Formula  Symmetry  Theory  Result
YPb3  Pm-3m  r2SCAN+rVV10  mean density of states in a window of roughly ±0.2 eV centred on EF 0.555 states/eV per atom; mean Fermi speed 6.930 10⁵ m/s
zinc-blende gallium antimonide  No. 216  PET-MAD-S 1.6 (machine-learned potential)  relative total energy (Pm-3m phase taken as zero) -514.2 meV/atom